Calculated properties

1. Al(N(CH3)2)2(acac) adsorbed on Al/Cu-terminated η2-CuAl(001) (axes b < c < a), acac: acetylacetonate: rev-vdW-DF2 d$_{max}$(C-O) within the adsorbate 1.49 angstrom, d$_{max}$(Al-N) within the adsorbate 2.06 angstrom, d$_{max}$(C-N) within the adsorbate 1.49 angstrom